Computed values

ωB97M-V//ωB97X-D3(BJ) gives gaseous Ru(vtms)(CO)4 (name: tetracarbonyl(vinyltrimethylsilane)ruthenium) a C 2p character of the vertically ionized orbital of 41 %, a Ru 4d character of the vertically ionized orbital of 38 %, a C 2s character of the vertically ionized orbital of 8 %, an O 2p character of the vertically ionized orbital of 6 % and an rms radius of the orbital vacated by ionization without geometry relaxation of 2.0 Å.
ωB97M-V//ωB97X-D3(BJ) predicts that gaseous LaCp2Br (name: bromobis(cyclopentadienyl)lanthanum) has a C 2p character of the vertically ionized orbital of 84 %, a Br 4p character of the vertically ionized orbital of 10 % and an rms radius of the orbital vacated by ionization without geometry relaxation of 2.4 Å.
ωB97M-V//ωB97X-D3(BJ) predicts that gaseous TiPh(OMe)3 (name: trimethoxo(phenyl)titanium) has a C 2p character of the vertically ionized orbital of 94 % and an rms radius of the orbital vacated by ionization without geometry relaxation of 1.9 Å.